We ran r²SCAN on BiNiRhSrSb (No. 129) ([100]–[001] shear strain: +6.75%) and found that its density of states N(E) averaged over approximately E$_{F}$ ± 0.2 eV is 0.627 states/eV per atom and its stress in shear is 2.164 GPa.
When strontium barium niobium oxide (SrBaNb$_{2}$O$_{6}$) (No. 123) is calculated with LDA, the density of states N(E) averaged over approximately E$_{F}$ ± 0.2 eV is 0.258 states/eV per atom.
We ran vdW-DF on lanthanum iridium indium silicide (La$_{2}$Ir$_{3}$InSi$_{4}$) (No. 115) (under an applied pressure of 1.5 GPa) (remark: doubtful) and found that its density of states N(E) averaged over approximately E$_{F}$ ± 0.2 eV is 0.616 states/eV per atom.
When Au3In2 (R-3m) is calculated with HSE06, the density of states N(E) averaged over approximately E$_{F}$ ± 0.2 eV is 0.292 states/eV per atom.